Task: estimate the r2SCAN+rVV10 result for erbium substituting for germanium in rhombohedral GeTe.
Answer: Er–Te nearest-neighbour bond length for charge +1 3.02 Å and Er dopant offset from the lattice site at q = +1 0.37 Å